DFT results

With r2SCAN ΔSCF on r2SCAN+rVV10 geometries, we obtain for a C atom (bonded to H, 2 C and N; one of 2 alike) of intact adsorbed SiH3(NiPr2) on dried a-SiO₂ with strained, exposed Si atoms and 1.4 free OH groups per nm² (coverage 0.69 per nm²) (remark: not checked against measurements; one small patch, and a learned potential made the glass; the surface is metastable, as it has a lower form; at best metastable, as a reacted form is lower) a core-level C 1s binding-energy shift (relative to C bonded to H, N and 2 C in gaseous SiH3(NiPr2)) of 0.56 eV, an initial-state part of the C 1s shift (relative to C bonded to H, N and 2 C in gaseous SiH3(NiPr2)) of 1.37 eV and a final-state (screening) part of the C 1s shift (relative to C bonded to H, N and 2 C in gaseous SiH3(NiPr2)) of -0.81 eV. With r2SCAN, we obtain for tin at the aluminum position in 2H-AlN (charge -1) an off-center displacement of Sn of 0.11 Å.